gaseous Ru(PF3)4, name: tetrakis(trifluorophosphine)ruthenium by ωB97X-D3(BJ) → shortest centre–ligand Ru–P bond distance 2.159 Å, largest Ru–P separation between centre and ligand 2.224 Å, smallest phosphorus–ruthenium–phosphorus angle 92 °, max. bond angle P-Ru-P 170 °